HSE06 run on HfZrO4 [Pc], W on Hf's site next to a vacancy of O, polar orthorhombic phase, Hf and Zr in alternate (001) planes, charge +3, spin 1/2, on the O site with 2 Hf and 2 Zr at a mean 2.19 Å, about C1 symmetry finished: net spin magnetization summed over all Hf sites = 0.01 electrons, net spin magnetization summed over all O sites = 0.22 electrons, net spin magnetization summed over all W sites = 0.73 electrons, net spin magnetization summed over all Zr sites = 0.04 electrons
HSE06 run on baddeleyite-type HfO2, Se replacing O, charge +3, spin 1/2, on the O site with 3 Hf at a mean 2.08 Å, about C1 symmetry (remark: this charge is never the stable one) finished: net spin magnetization summed over all Hf sites = 0.05 electrons, net spin magnetization summed over all O sites = 0.48 electrons, net spin magnetization summed over all Se sites = 0.47 electrons